First-principles data

- rhombohedral AlRhO<sub>3</sub> (space group R3c): r²SCAN magnetic moment per atom 0.00 μB per atom
- monoclinic K<sub>2</sub>HfS<sub>2</sub>F<sub>2</sub> (space group C2/m): r2SCAN+rVV10 magnetic moment per atom 0.00 μB per atom
- orthorhombic Ti<sub>2</sub>O<sub>3</sub>(SO<sub>4</sub>) (space group F222): r2SCAN+rVV10 magnetic moment per atom 0.00 μB per atom
- tetragonal SrO<sub>2</sub> (space group I4/mmm): r2SCAN+rVV10 magnetic moment per atom 0.00 μB per atom